Simulation summary

Compound; Symmetry; Case; Method; Lowest zone-center optical phonon frequency (negative if imaginary) [cm⁻¹]
GaYOSe2; P4/nmm; -; DFT-LDA; -103.8
SnZnPb2S4; Pmm2; -; PET-MAD-S 1.6 (machine-learned potential); -145.2
TaNbAsBi; Pc; -; PET-OMAD-S (machine-learned potential); 59.17
AgLaTe; P4/nmm; -0.75% uniaxial strain along [100]; r²SCAN; 34.85